Q: What does LDA give for SnGeSi₆ [No. 160]?
A: The calculated energy gap is 0.2 eV.